Calculated properties

Crystal	Case	Functional	Remark	Result
pair of neutral Li and Ir atoms in vacuum	lowest potential curve found, separated-atom asymptote set to zero	scalar-relativistic MP2	not checked against measurements	interaction energy (0.125 Å apart) 9560.6 eV; interaction energy (0.15 Å apart) 6792.6 eV; interaction energy (0.2 Å apart) 3744.2 eV; interaction energy (0.25 Å apart) 2278.8 eV; interaction energy (0.3 Å apart) 1491.7 eV; interaction energy (0.35 Å apart) 1019.3 eV
pair of neutral Sr and Xe atoms in vacuum	lowest potential curve found, separated-atom asymptote set to zero	scalar-relativistic ωB97M-V	not checked against measurements	interaction energy (1.4 Å apart) 72.01 eV; interaction energy (1.5 Å apart) 53.34 eV; interaction energy (1.6 Å apart) 38.90 eV; interaction energy (1.8 Å apart) 20.95 eV; interaction energy (2 Å apart) 11.40 eV; interaction energy (2.2 Å apart) 6.228 eV
an isolated pair of neutral He and In atoms	lowest electronic state found, relative to the separate atoms	scalar-relativistic Hartree-Fock	not checked against measurements	interaction energy (0.3 Å apart) 863.9 eV; interaction energy (0.35 Å apart) 595.4 eV; interaction energy (0.4 Å apart) 420.2 eV; interaction energy (0.45 Å apart) 304.1 eV; interaction energy (0.5 Å apart) 225.9 eV; interaction energy (0.6 Å apart) 133.5 eV
pair of neutral F and S atoms in vacuum	lowest potential curve found, separated-atom asymptote set to zero	scalar-relativistic Hartree-Fock	not checked against measurements	interaction energy (1.4 Å apart) -0.851 eV